Simulation summary

CaBi2S4 (R-3m) | rVV10 | calculated direct gap Eg,dir: 1.005 eV
MgZrZn2 (P4/mmm) | DFT-PBEsol | average volume per atom: 17 Å^3/atom
Cs2PbCrCl6 (I4/m), Au incorporated on the Pb sublattice, on 1 of 4 sublattice sites | DFT-PBEsol | substitution energy: 1.7 eV
HfNi2Cu (I4/mmm), (100) slab, thickness t = 7.5 Å | HISS+SOC | electron work function: 4.0 eV